formula & symmetry & system & theory & remark & result \\
\hline
tetragonal InAl2N3 & No. 119 & (001)-plane biaxial strain: +1% & DFT (PBEsol) & - & lowest optical-branch frequency at the BZ center (negative for an imaginary mode) 158.7 cm⁻¹; average electronic part of the relative permittivity 5.694; n_avg (long-wavelength limit, mean over directions) 2.386 \\
tetragonal LiZn2AlSe4 & No. 121 & - & r2SCAN meta-GGA & - & lowest optical-branch frequency at the BZ center (negative for an imaginary mode) 78.43 cm⁻¹ \\
tetragonal TaFePtPd & No. 119 & (001)-plane biaxial strain: +1% & EAM (force field) & doubtful: it relaxed to a cell whose proportions differ from the given one's by over 8% & lowest optical-branch frequency at the BZ center (negative for an imaginary mode) 128.0 cm⁻¹ \\
PbWF6 & R-3 & - & SevenNet-0 (machine-learned potential) & - & lowest optical-branch frequency at the BZ center (negative for an imaginary mode) 75.81 cm⁻¹ \\
monoclinic RhCuTe4 & No. 10 & uniaxially strained by -1.6% along [100] & r2SCAN meta-GGA & - & lowest optical-branch frequency at the BZ center (negative for an imaginary mode) 61.97 cm⁻¹ \\
ScPO4 & Cmmm & - & DFT (PBEsol) & - & lowest optical-branch frequency at the BZ center (negative for an imaginary mode) 124.8 cm⁻¹ \\
chalcopyrite CuBSe2 & I-42d & +1.5% uniaxial strain along [110] & r2SCAN meta-GGA & - & lowest optical-branch frequency at the BZ center (negative for an imaginary mode) 75.50 cm⁻¹; average electronic part of the relative permittivity 8.815; n_avg (long-wavelength limit, mean over directions) 2.969 \\
monoclinic Cu2CdTiSTe3 & No. 8 & - & SevenNet-0 (machine-learned potential) & - & lowest optical-branch frequency at the BZ center (negative for an imaginary mode) 34.29 cm⁻¹ \\
hexagonal bismuth selenobromide & No. 186 & biaxially strained by +2.25% in the (0001) plane, cell otherwise fixed & PET-MAD-S 1.6+D3(BJ) (machine-learned potential) & - & lowest optical-branch frequency at the BZ center (negative for an imaginary mode) 17.70 cm⁻¹ \\
tetragonal lithium tetraiodoaluminate & No. 82 & - & HSE06 hybrid DFT & - & lowest optical-branch frequency at the BZ center (negative for an imaginary mode) 25.26 cm⁻¹ \\
Mg2CdZnS4 & I-42m & - & DFT (PBEsol) & - & lowest optical-branch frequency at the BZ center (negative for an imaginary mode) 76.42 cm⁻¹; average electronic part of the relative permittivity 5.077; κl,avg (300 K) 9.121 W/(m·K); lattice thermal conductivity κ⊥ (normal to c) at 300 K 9.934 W/(m·K); isotopically pure lattice thermal conductivity κ_pure at 300 K, averaged over x, y and z 9.367 W/(m·K); n_avg (long-wavelength limit, mean over directions) 2.253 \\
trigonal Ni2AlSi2 & No. 164 & - & HISS & - & lowest optical-branch frequency at the BZ center (negative for an imaginary mode) 107.2 cm⁻¹ \\
trigonal CsSrInI6 & No. 149 & - & PET-MAD-S 1.6 (machine-learned potential) & - & lowest optical-branch frequency at the BZ center (negative for an imaginary mode) 11.00 cm⁻¹ \\
Ni4Sn5Ge3 & P-43m & +1.6% uniaxial strain along [001] & PET-OMat-S (machine-learned potential) & - & lowest optical-branch frequency at the BZ center (negative for an imaginary mode) 36.88 cm⁻¹ \\
cubic MgScCu2 & No. 225 & (111)-plane biaxial strain: +2% & DFT (PBEsol) & - & lowest optical-branch frequency at the BZ center (negative for an imaginary mode) 84.12 cm⁻¹ \\
rhombohedral KRhSe2 & No. 160 & (0001)-plane biaxial strain: -1.5% & DFT (PBEsol) & - & lowest optical-branch frequency at the BZ center (negative for an imaginary mode) 100.1 cm⁻¹ \\
cubic TaNi5 & No. 216 & uniaxially strained by +2.4% along [111] & PET-MAD-S 1.6 (machine-learned potential) & - & lowest optical-branch frequency at the BZ center (negative for an imaginary mode) 95.08 cm⁻¹ \\
orthorhombic Cu5Ga & No. 65 & (001)-plane biaxial strain: +2% & HSE06 hybrid DFT & - & lowest optical-branch frequency at the BZ center (negative for an imaginary mode) 114.2 cm⁻¹ \\
trigonal SrCa2Bi2 & No. 164 & - & r2SCAN meta-GGA & - & lowest optical-branch frequency at the BZ center (negative for an imaginary mode) 56.61 cm⁻¹; κl,avg (300 K) 2.289 W/(m·K); lattice thermal conductivity κ⊥ (normal to c) at 300 K 2.261 W/(m·K); lattice thermal conductivity κL along c at 300 K 2.344 W/(m·K); isotopically pure lattice thermal conductivity κ_pure at 300 K, averaged over x, y and z 2.297 W/(m·K) \\
trigonal NiCuSb2 & No. 164 & (11-20)-plane biaxial strain: +2% & r2SCAN meta-GGA & - & lowest optical-branch frequency at the BZ center (negative for an imaginary mode) 101.6 cm⁻¹ \\
monoclinic molybdenum diarsenide & No. 12 & (001)-plane biaxial strain: +1.6% & r2SCAN meta-GGA & - & lowest optical-branch frequency at the BZ center (negative for an imaginary mode) 139.7 cm⁻¹ \\
Ni3Sn & P63/mmc & -1.6% biaxial strain in the (10-10) plane & SevenNet-l3i5 (machine-learned potential) & - & lowest optical-branch frequency at the BZ center (negative for an imaginary mode) 79.85 cm⁻¹ \\
rhombohedral Ga3AlBAs5 & No. 160 & - & GFN1-xTB (tight binding) & - & lowest optical-branch frequency at the BZ center (negative for an imaginary mode) 32.26 cm⁻¹ \\
monoclinic Sr2ZnGe3 & No. 8 & - & PET-OMat-S (machine-learned potential) & - & lowest optical-branch frequency at the BZ center (negative for an imaginary mode) 57.40 cm⁻¹ \\